According to r2SCAN+rVV10, LuPbBi (space group No. 129) has a formation energy of -0.44 eV/atom.
At the r2SCAN+rVV10 level, NaBiMo2O8 (space group I-4) shows a formation energy of -2.08 eV/atom.
At the r2SCAN level, Zn4BAsO4 (space group No. 82) shows a formation energy of -1.34 eV/atom.
At the r2SCAN level, AgBe2AlS4 (space group No. 160) shows a formation energy of -1.02 eV/atom.
Experiment gives CdGeAs2 (I-42d) a formation enthalpy of -64.8 kJ/mol, or -0.168 eV/atom. At the r2SCAN+rVV10 level, chalcopyrite cadmium germanium arsenide shows a formation energy of -0.13 eV/atom.
At the r2SCAN level, BaRh (space group No. 63) shows a formation energy of -0.22 eV/atom.
At the r2SCAN level, Ho3ScO6 (space group No. 148) shows a formation energy of -3.93 eV/atom.
At the r2SCAN+rVV10 level, ordered K0.5Na0.5AsTe2 (space group No. 1) shows a formation energy of -0.42 eV/atom.
According to r2SCAN+rVV10, Sr2LaN2 (space group No. 164) has a formation energy of -1.06 eV/atom.
According to r2SCAN, La3O2NSe (space group R3m) has a formation energy of -2.83 eV/atom.
At the r2SCAN+rVV10 level, Rb2MgGeCl6 (space group No. 148) shows a formation energy of -1.90 eV/atom.
According to r2SCAN, filled skutterudite CeFe4As12 has a formation energy of -0.34 eV/atom.